First-principles data

Q: What does DFT-PBEsol give for Fe7Ni (P-6m2) (-1% uniaxial deformation along [0001])?
A: The calculated energy gap is 0.00 eV.

Q: What does DFT-PBEsol give for AgCa2Co (P4/mmm) (-2% isotropic strain within the (001) plane)?
A: The unit-cell edge length a is 3.372 Å, the unit-cell parameter c is 7.371 Å, the D_calc is 4.892 g/cm^3, the average nearest-neighbor distance ⟨dNN⟩ is 2.955 Å, the min. Ag–1NN distance is 3.144 Å and the longest Ag bond length in the first coordination shell is 3.686 Å.

Task: estimate the PBE+U result for Al4Ba6Gd2O15 (C2).
Answer: unit-cell edge length a 18.52 Å, cell length b 5.989 Å, unit-cell parameter c 7.952 Å and β angle of the conventional unit cell 91.40 degrees

Q: What does DFT-PBE give for AlO6Sm2Ti (R-3)?
A: The V/N is 11.4 Å3/atom.